Calculated properties

Task: estimate the r2SCAN ΔSCF on r2SCAN+rVV10 geometries result for a surface Hf atom (bonded to H and 6 O; 2.1 Å below the adsorbate-free surface's top heavy atom) beside intact adsorbed AlHMe2 on hydroxylated (-111) surface of monoclinic HfO2 with 2.3 terminal and 2.3 bridging OH groups per nm² (coverage 0.76 per nm²) (remark: its lab check passed, but had no case like this; its calibration, in a metal, may not carry over; a bond of the surface opens; less sure for a transition metal in a compound).
Answer: BE(Hf 4f7/2) relative to E_vac of the surface prior to adsorption (single-line experimental calibration) 21.32 eV